First-principles data

According to PET-OMat-S (machine-learned potential), tetragonal Lu4FeMg3 (P4/mmm, #123) (remark: without LO-TO splitting) has a top zone-centre optical mode of 207 cm^-1.
According to vdW-DF-cx, La4IrO7 (C2/m) (at 8 GPa) has a computed band gap Eg of 0.00 eV.
At the r2SCAN meta-GGA level, Bi2LaAlO6 (P4/mmm) shows an atomic volume of 14.4 Å³/atom.
At the rev-vdW-DF2 level, monoclinic ordered Sn0.125Ge0.125Si0.75 (C2, #5) (ordered, space group C2) (remark: doubtful: it includes the strain energy of another functional's geometry) shows a heat of formation of 0.07 eV per atom.
At the TPSSh level, cubic K3SbO4 (P-43n, #218) (-3% isotropic strain within the (001) plane) shows a computed minimum direct energy gap of 4.157 eV.
At the r2SCAN meta-GGA level, orthorhombic TiPd martensite (uniaxial strain ∥ [001]: +0.5%) shows a density of electronic states g(E) within roughly 0.2 eV on either side of the Fermi level of 1.034 states/eV per atom, an average Fermi velocity of 3.247 10⁵ m/s, an E_strain of 0.147 meV atom⁻¹ and a uniaxial stress (tension positive) of 0.859 GPa.
According to r2SCAN meta-GGA, rhombohedral FeIn2SnO6 (R-3, #148) (FM state) has a spin polarization near EF of -89.28 % and a maximum spin magnetic moment on a single atom of 3.729 Bohr magnetons.
According to SevenNet-l3i5 (machine-learned potential), rhombohedral RuGaCl6 (R-3, #148) has a heat of formation of -0.68 eV per atom.